First-principles data

crystal	system	functional	remark	E_seg^FS, substitutional solute from bulk Al3Sc to the Al3Sc fracture surface (negative = bound) [eV]
Cl replacing Al at the coincidence interface between Al3Sc(111) and Ru(0001)	interfacial solute density of one atom per 0.87 nm², 3:13 surface cells in coincidence at 16.1°, ruthenium layer strained by 2.7% and 2.7%	r2SCAN meta-GGA	not checked against measurements; an idealized interface, with no sites tried inside the Ru; the two sides sheared, so it depends on the coverage; the conductor would break within itself first	-3.36